Computed values

Within PBEsol, rhombohedral LaYS2 (No. 166) is found to have a ρ0λ within the basal plane of 12.16 10⁻¹⁶ Ω m² and a ρλ figure of merit for c-axis transport of 10.65 10⁻¹⁶ Ω m².
Within r2SCAN, NbRuMo (P3m1) is found to have a ρ0λ within the basal plane of 6.056 10⁻¹⁶ Ω m² and a ρλ figure of merit for c-axis transport of 5.519 10⁻¹⁶ Ω m².
Within PBEsol, tetragonal RuIrGe2 (No. 123) (constrained to the RuNiGe2 lattice) is found to have a ρ0λ within the basal plane of 7.893 10⁻¹⁶ Ω m² and a ρλ figure of merit for c-axis transport of 9.441 10⁻¹⁶ Ω m².
Within r2SCAN, rhombohedral V2ZnN (No. 166) (constrained to the Ti2ZnN lattice) is found to have a ρ0λ within the basal plane of 13.51 10⁻¹⁶ Ω m² and a ρλ figure of merit for c-axis transport of 10.06 10⁻¹⁶ Ω m².
Within PBEsol, Ru2GaAl (P4/mmm) (on the lattice of Co2GaAl) is found to have a ρ0λ within the basal plane of 5.374 10⁻¹⁶ Ω m² and a ρλ figure of merit for c-axis transport of 5.402 10⁻¹⁶ Ω m².
tetragonal HfZrMoAu (No. 99) (constrained to the HfZrMoRh lattice) was studied in PBEsol, where its ρ0λ within the basal plane equals 10.09 10⁻¹⁶ Ω m² and its ρλ figure of merit for c-axis transport equals 9.702 10⁻¹⁶ Ω m².
Within PBEsol, tetragonal CaAgPtGe2 (No. 119) is found to have a ρ0λ within the basal plane of 13.59 10⁻¹⁶ Ω m², a ρλ figure of merit for c-axis transport of 11.31 10⁻¹⁶ Ω m², a Voigt-Reuss-Hill Poisson ratio ν_VRH of 0.362, a longitudinal sound velocity vl (polycrystalline) of 3.946 km/s, a polycrystalline shear wave velocity of 1.833 km/s and a ΘD (elastic) of 229.6 K.
trigonal PtIr2 (No. 164) was studied in PBEsol, where its ρ0λ within the basal plane equals 4.254 10⁻¹⁶ Ω m² and its ρλ figure of merit for c-axis transport equals 5.004 10⁻¹⁶ Ω m².
Within r2SCAN, La2C (P-3m1) is found to have a ρ0λ within the basal plane of 23.01 10⁻¹⁶ Ω m² and a ρλ figure of merit for c-axis transport of 28.03 10⁻¹⁶ Ω m².
Within PBEsol, trigonal Ca2Au3 (No. 164) is found to have a ρ0λ within the basal plane of 20.71 10⁻¹⁶ Ω m², a ρλ figure of merit for c-axis transport of 16.70 10⁻¹⁶ Ω m², a Voigt-Reuss-Hill Poisson ratio ν_VRH of 0.414, a longitudinal sound velocity vl (polycrystalline) of 2.677 km/s, a polycrystalline shear wave velocity of 1.028 km/s and a ΘD (elastic) of 119.9 K.
Within r2SCAN, rhombohedral platinum monogermanide (No. 166) is found to have a ρ0λ within the basal plane of 9.123 10⁻¹⁶ Ω m² and a ρλ figure of merit for c-axis transport of 9.692 10⁻¹⁶ Ω m².
trigonal Ba2Rh (No. 164) (constrained to the Ba2Au lattice) was studied in r2SCAN, where its ρ0λ within the basal plane equals 30.79 10⁻¹⁶ Ω m² and its ρλ figure of merit for c-axis transport equals 27.83 10⁻¹⁶ Ω m².
cubic palladium (No. 225) ((111)-plane biaxial strain: +1.5%) was studied in PBEsol, where its ρ0λ within the basal plane equals 4.418 10⁻¹⁶ Ω m², its ρλ figure of merit for c-axis transport equals 3.476 10⁻¹⁶ Ω m², its E(ε) − E(0) equals 5.764 meV atom⁻¹ and its avg. in-plane stress (+ = tension) equals 4.148 GPa.
Within PBEsol, La2Ni2GeAs (P-6m2) is found to have a ρ0λ within the basal plane of 17.40 10⁻¹⁶ Ω m², a ρλ figure of merit for c-axis transport of 67.10 10⁻¹⁶ Ω m², a Voigt-Reuss-Hill Poisson ratio ν_VRH of 0.334, a longitudinal sound velocity vl (polycrystalline) of 4.521 km/s, a polycrystalline shear wave velocity of 2.259 km/s and a ΘD (elastic) of 276.9 K.
rhombohedral CaAg2Ga (No. 166) was studied in r2SCAN, where its ρ0λ within the basal plane equals 11.30 10⁻¹⁶ Ω m² and its ρλ figure of merit for c-axis transport equals 16.39 10⁻¹⁶ Ω m².
Within r2SCAN, tetragonal ScAl2Si (No. 139) is found to have a ρ0λ within the basal plane of 13.94 10⁻¹⁶ Ω m² and a ρλ figure of merit for c-axis transport of 13.64 10⁻¹⁶ Ω m².
PtCu2In (I-4m2) was studied in r2SCAN, where its ρ0λ within the basal plane equals 11.55 10⁻¹⁶ Ω m² and its ρλ figure of merit for c-axis transport equals 7.422 10⁻¹⁶ Ω m².
Within r2SCAN, tetragonal ScZrP2 (No. 123) is found to have a ρ0λ within the basal plane of 14.59 10⁻¹⁶ Ω m² and a ρλ figure of merit for c-axis transport of 13.17 10⁻¹⁶ Ω m².
rhombohedral PdCu (No. 166) was studied in LDA, where its ρ0λ within the basal plane equals 7.124 10⁻¹⁶ Ω m² and its ρλ figure of merit for c-axis transport equals 12.49 10⁻¹⁶ Ω m².
Within BEEF-vdW, ZnAl3 (P-6m2) is found to have a ρ0λ within the basal plane of 5.902 10⁻¹⁶ Ω m² and a ρλ figure of merit for c-axis transport of 5.681 10⁻¹⁶ Ω m².
Within r2SCAN, omega-zirconium (No. 191) is found to have a ρ0λ within the basal plane of 13.39 10⁻¹⁶ Ω m² and a ρλ figure of merit for c-axis transport of 14.64 10⁻¹⁶ Ω m².
rhombohedral BaRhInSn (No. 160) was studied in r2SCAN, where its ρ0λ within the basal plane equals 15.63 10⁻¹⁶ Ω m² and its ρλ figure of merit for c-axis transport equals 22.80 10⁻¹⁶ Ω m².
tetragonal ordered W0.5Mo0.5Pt (No. 123) was studied in r2SCAN, where its ρ0λ within the basal plane equals 11.27 10⁻¹⁶ Ω m², its ρλ figure of merit for c-axis transport equals 9.703 10⁻¹⁶ Ω m² and its ΔE relative to Pmm2 equals 72.17 meV atom⁻¹.
Within PBEsol, tetragonal Sr2Ir2GaSn (No. 99) is found to have a ρ0λ within the basal plane of 20.96 10⁻¹⁶ Ω m², a ρλ figure of merit for c-axis transport of 24.92 10⁻¹⁶ Ω m², a Voigt-Reuss-Hill Poisson ratio ν_VRH of 0.234, a longitudinal sound velocity vl (polycrystalline) of 3.395 km/s, a polycrystalline shear wave velocity of 1.999 km/s and a ΘD (elastic) of 228.5 K.
tetragonal W2TaMo3 (No. 99) was studied in PBEsol, where its ρ0λ within the basal plane equals 7.952 10⁻¹⁶ Ω m², its ρλ figure of merit for c-axis transport equals 8.081 10⁻¹⁶ Ω m², its Voigt-Reuss-Hill Poisson ratio ν_VRH equals 0.300, its longitudinal sound velocity vl (polycrystalline) equals 5.585 km/s, its polycrystalline shear wave velocity equals 2.986 km/s and its ΘD (elastic) equals 395.8 K.
rhombohedral La2OCl (No. 166) was studied in r2SCAN, where its ρ0λ within the basal plane equals 12.45 10⁻¹⁶ Ω m² and its ρλ figure of merit for c-axis transport equals 13.83 10⁻¹⁶ Ω m².
tetragonal Ru2Ni (No. 139) (constrained to the Ru2Pt lattice) was studied in PBEsol, where its ρ0λ within the basal plane equals 4.735 10⁻¹⁶ Ω m² and its ρλ figure of merit for c-axis transport equals 8.290 10⁻¹⁶ Ω m².
Within r2SCAN, Ti2InZn (P4/mmm) is found to have a ρ0λ within the basal plane of 9.199 10⁻¹⁶ Ω m² and a ρλ figure of merit for c-axis transport of 20.38 10⁻¹⁶ Ω m².
Within r2SCAN, tetragonal CoNiSi2 (No. 99) is found to have a ρ0λ within the basal plane of 13.50 10⁻¹⁶ Ω m² and a ρλ figure of merit for c-axis transport of 12.08 10⁻¹⁶ Ω m².
Within r2SCAN, tetragonal TiZrIn (No. 107) (constrained to the ScZrIn lattice) is found to have a ρ0λ within the basal plane of 14.69 10⁻¹⁶ Ω m² and a ρλ figure of merit for c-axis transport of 27.72 10⁻¹⁶ Ω m².
Within PBEsol, KSr4 (R-3m) is found to have a ρ0λ within the basal plane of 27.44 10⁻¹⁶ Ω m², a ρλ figure of merit for c-axis transport of 33.00 10⁻¹⁶ Ω m², a Voigt-Reuss-Hill Poisson ratio ν_VRH of 0.299, a longitudinal sound velocity vl (polycrystalline) of 2.661 km/s, a polycrystalline shear wave velocity of 1.425 km/s and a ΘD (elastic) of 125.0 K.
hexagonal Ru4RhAl (No. 187) was studied in PBEsol, where its ρ0λ within the basal plane equals 5.196 10⁻¹⁶ Ω m², its ρλ figure of merit for c-axis transport equals 17.71 10⁻¹⁶ Ω m², its Voigt-Reuss-Hill Poisson ratio ν_VRH equals 0.277, its longitudinal sound velocity vl (polycrystalline) equals 6.639 km/s, its polycrystalline shear wave velocity equals 3.685 km/s and its ΘD (elastic) equals 513.8 K.